First-principles data

When a neutral tellurium vacancy in Rb2Se2Te (No. 9) (30-atom supercell, elemental reference states) is calculated with PET-OMat-S (machine-learned potential), the defect formation energy is 1.48 eV.